| Crystal | Symmetry | Case | Method | Remark | Result |
|---|---|---|---|---|---|
| Mo(110) with half a monolayer of O adsorbed at three-fold hollows in a (2×1) pattern | - | C atom (bonded to 2 O and C) of intact adsorbed acetic acid, adsorbed at a surface density of 0.89 × 10¹⁴ per cm² | PBEsol ΔSCF on r2SCAN+rVV10 geometries | - | C 1s BE (vs. E$_F$, one-point calibration to experiment) 287.59 eV |
| breaking of the germanium–germanium bond in GeH$_2$(GeH$_3$)-GeH$_3$ (a molecular model of germanium) by the OH⁻ anion with the N(CH$_3$)$_4$⁺ cation in water | - | microsolvated by 3 additional H2O, c(preassociated etchant) = 1 mol/L, direct path without an adduct | ωB97M-V/C-PCM//B3LYP-D4 | this method missed its lab check; the change with temperature is unreliable; ωB97M-V's barriers for Ge and SiGe are far above those from measured etch rates | base-10 logarithm of the per-bond Eyring rate in s⁻¹ at 80 °C and a pre-associated etchant concentration of 1 mol L⁻¹ -2.5 |
| SiMe3Cl adsorbed on hydroxylated monoclinic ZrO2(-111), with 4.5 bridging OH per nm² | - | coverage 0.75 per nm², intact | rev-vdW-DF2//r2SCAN+rVV10 | not checked against measurements; at best metastable, as a reacted form is lower in r2SCAN+rVV10 | adsorption energy E$_{ads}$ (negative = exothermic) -0.56 eV |
| ligand-exchange equilibrium [RuO(O$_2$)(OH)$_2$(H$_2$O)] + H$_2$O$_2$ ⇌ [RuO(HO$_2$)(O$_2$)(OH)(H$_2$O)] + H$_2$O in water | - | ligand, in any protonation state: peroxide | LC-ωPBE-D3(BJ)/SMD//B3LYP-D4 with no outer waters | not checked against measurements, and ωB97M-V/SMD's mean absolute error on binding constants is 8.1 log units; a ligand is largely a radical, so the oxidation state is only formal | log10 equilibrium constant (25 °C) 3.3 |
| β-Si3N4(0001) with 6.0 NH2 and 6.0 NH per nm² | - | band of the antisymmetric N-H stretch of weakly hydrogen-bonded NH2 bonded to Si (2 modes per cell) at the reacting site after the step N-H* + Hf(MeCp)2Me(OMe) → N-Hf(MeCp)2(OMe)* + CH4, 1.5 nm² cell | DFT-PBEsol | not checked against measurements; the product may have lower forms; rough, from few k-points | in-plane IR intensity per cell (x + y) 390 km/mol |
| trivalent silicon center (three Si-Si back bonds) plus added chlorine near the (001) Si/Al$_2$O$_3$ boundary | - | interface 1 (Al$_2$O$_3$ on the upper Si(001) face), 0.9 Å into the Si | DFT-r2SCAN | one site in one model; one charge is only metastable; a lower structure may be missing; the passivant doesn't stay bonded at the defect; the defect moves or rebonds away from this site; the same calculation in HSE06 missed its lab check | thermodynamic transition level ε(-1/-2) relative to the Si valence band maximum 1.02 eV |
| AlMe2Cl adsorbed on bare Pt(111) | - | coverage 0.94 per nm², intact | r2SCAN+rVV10 | this method missed its lab check; partly dissociated, with a bond stretched by over 18% | energy of adsorption from one-half of an isolated [(CH3)2AlCl]2 molecule -2.00 eV |
| free pair of neutral indium and tungsten atoms | - | most stable electronic state found | scalar-relativistic r2SCAN | - | energy of the second-lowest electron configuration found relative to the lowest at r = 1.8 Å 0.21 eV; energy of the second-lowest electron configuration found relative to the lowest at r = 2 Å 0.49 eV; energy of the second-lowest electron configuration found relative to the lowest at r = 2.2 Å 0.23 eV; energy of the second-lowest electron configuration found relative to the lowest at r = 2.4 Å 0.19 eV; energy of the second-lowest electron configuration found relative to the lowest at r = 2.6 Å 0.47 eV |
| gaseous AlCl2(OH) | - | - | PBE0-D3(BJ) | - | d_Al-Cl (central atom-ligand bond) 2.069 Å; d_Al-O (central atom-ligand bond) 1.676 Å; IAO partial charge of the central Al atom 1.22 e; net atomic charge of the central aluminum atom by Bader partitioning 2.45 e |
| amorphous InGaZnO_x (In/Ga/Zn molar ratio 1/2/1) | - | Ga atom (bonded to 5 O; to 4 O without the defect; 2.45 Å from the defect) at interstitial H (charge +1; as a hydroxyl; nearest metals Ga at 2.4 Å, Ga at 2.4 Å, Ga at 2.7 Å, Ga at 2.8 Å and Ga at 3.2 Å) | HSE06 on r2SCAN geometries | such values missed their lab check; a learned potential made the glass; includes a lasting rearrangement of the glass | C_Q(⁷¹Ga) -14.8 MHz |
| gaseous NsBu2⁻ | - | singlet, anion of: di-sec-butylaminyl radical | ωB97X-D3(BJ) | - | Hirshfeld q$_{min}$(CH$_3$) -0.10 e; most positive stockholder (Hirshfeld) charge on a single CH$_3$ moiety -0.07 e; net Hirshfeld charge on each CH$_2$ fragment -0.07 e; net Hirshfeld charge on each CH fragment -0.06 e; Hirshfeld partial charge on nitrogen -0.40 e |
| baddeleyite-type HfO$_2$ | - | Zr replacing Hf, neutral defect, directionally averaged | r2SCAN + T-matrix and Boltzmann transport | this method missed its lab check; the host's anharmonic force constants fit less well than usual | critical defect concentration for a 10% drop in κ$_L$ at 300 K 3.5e+20 cm⁻³ |
| ZnInGaO$_4$ | R3m, no. 160 | Be replacing Ga, modeled as ordered, q = -1 defects at 1E20/cm³, no phonon scattering by electrons or holes | PBEsol (partly with r2SCAN force constants) + T-matrix and Boltzmann transport | the same calculation in r2SCAN missed its lab check on dopants that give free carriers; the defect's scattering is probably a little low; the real, disordered material conducts heat much less well | mean phonon scattering rate at 0.5 THz due solely to defect-induced IFC changes 0.021 ns⁻¹; mean phonon scattering rate at 1 THz due solely to defect-induced IFC changes 0.28 ns⁻¹; mean phonon scattering rate at 1.5 THz due solely to defect-induced IFC changes 1.6 ns⁻¹; mean phonon scattering rate at 2 THz due solely to defect-induced IFC changes 8.8 ns⁻¹; mean phonon scattering rate at 3 THz due solely to defect-induced IFC changes 42 ns⁻¹; mean phonon scattering rate at 4 THz due solely to defect-induced IFC changes 74 ns⁻¹ |
| alpha-quartz SiO$_2$ | - | H–F complex ($\mathrm{H_{i}}$–$\mathrm{F_{O}}$), charge 0, atom: F with 1 Si at 1.59 Å, part of the defect | DFT-r2SCAN | - | ground-state q$_{Bader}$(F) -0.84 e |
| the gas-phase ligand exchange SiHCl3 + Al(N(CH3)2)3 → SiHCl2N(CH3)2 + Al(N(CH3)2)2Cl | - | - | ωB97X-D3(BJ) | - | ΔS‡(298 K, 1 bar) relative to separated reactants on the singlet surface -181.3 J/(mol K); zero-point energy correction to the activation enthalpy from separated reactants (singlet pathway) 3.3 kJ mol⁻¹ |
| W | Im$\bar{3}$m, no. 229 | substitutional Os atom | r2SCAN + defect scattering theory | - | residual resistivity per atomic percent in the dilute limit 2.78 μΩ cm per at.% |
| AlN(0001) with 3/4 ML NH$_2$ and 1/4 ML NH$_3$ on the top-layer Al atoms | - | Mo(C6H6)2 adsorbed, surface cell area 1.00 nm², p = 10 Pa | transition-state theory on rev-vdW-DF2//r2SCAN+rVV10 | not checked against measurements; a structure isn't fully relaxed; the polar slab has an unscreened field | log10(θ) at adsorption-desorption equilibrium for the intact molecule, 250 °C, reactions ignored -8.0 |
| zinc-blende AlSb | - | Cr replacing Al, Δμ$_i$ = 0 for all elements, relative to the elemental phases | DFT-HSE06 | a hybrid suits this metal reservoir poorly; not checked against measurements | defect formation energy with E$_F$ halfway between the VBM and CBM 1.37 eV; favoured charge state with the Fermi energy at the middle of the band gap -1 e; formation energy (charge +1, Fermi level at VBM) 1.66 eV; formation energy (charge 0, Fermi level at VBM) 1.70 eV; formation energy (charge -1, Fermi level at VBM) 2.25 eV; formation energy (charge -2, Fermi level at VBM) 3.62 eV |
| P at the coincidence interface of Cu(111) with Ta-terminated trigonal Ta2N(0001) | - | substituting for Cu 1.0 Å from the interface plane, one solute atom per 0.72 nm², matched at 13:9 surface cells, rotated by 13.9°, Ta2N strained by -1.2% and -1.2% | DFT-r2SCAN | not checked against measurements; an idealized interface, with no sites tried inside the Ta2N | segregation energy from substitutional solution in bulk copper (negative when the solute is bound) -0.53 eV |
| near-interface oxygen vacancy in a-Al$_2$O$_3$/a-InGaZn$_4$O$_7$ | - | 6.4 Å into the amorphous InGaZn4O7 from interface 1, total charge +1, reaction: H in the O vacancy → the vacancy + H on a nearby anion | DFT-r2SCAN | one path at one site in one model; not checked against measurements | forward energy barrier 0.96 eV |
| CH$_2$C(C)CH* + O* → CH$_2$C(C)C* + OH* on Ru(0001) | - | - | RPBE//rev-vdW-DF2 | not checked against measurements | ΔE of reaction with adsorbates at infinite separation 1.00 eV |
| reaction CoCp(CO)* → Co(Cp)* + CO* on Co/Si-terminated CoSi(100) | - | - | harmonic transition-state theory on RPBE//rev-vdW-DF2 | - | 200 °C forward rate constant, log10(k/s⁻¹) 8.9; 300 °C forward rate constant, log10(k/s⁻¹) 9.6; 400 °C forward rate constant, log10(k/s⁻¹) 10.0; log10 of the backward rate constant in site⁻¹ s⁻¹ at 300 °C and unit coverages 2.4 |
| amorphous InGaO_x (In/Ga = 3/1) | - | O atom (bonded to 4 In; to 3 In without the defect; 2.70 Å from the defect) at interstitial H (charge -1; as H on metal; nearest metals In at 1.8 Å, In at 2.2 Å, In at 2.5 Å, In at 3.0 Å and In at 3.1 Å) | DFT-r2SCAN | not checked against measurements; a learned potential made the glass; usually not the lowest form at this charge; without the cell's charged background, about 0.2 eV higher per unit of positive charge; with the core hole its sign may differ | O 1s XPS binding energy shift (initial-state approximation) referenced to the mean of all O sites in the defect-free film -0.09 eV; ΔE$_B$(O 1s, initial state) with respect to the same site in the defect-free cell -0.05 eV |
| tetragonal BaTiO$_3$ | - | Al replacing Ti | r2SCAN with HSE06 band edges | the perfect host is probably unstable at 0 K; this method missed its lab check | maximum stable charge state, q$_{max}$ 1 e; minimum stable charge state -1 e |